Calculated properties

Task: estimate the HSE06 hybrid DFT result for Zr2MnS4 (space group Fd-3m) (spins alternating (001) planes).
Answer: computed energy gap 0.00 eV